We ran r2SCAN meta-GGA on Zr2Ta4Mo2Si3Ge (space group C2) and found that its volume is 17 Å³ per atom.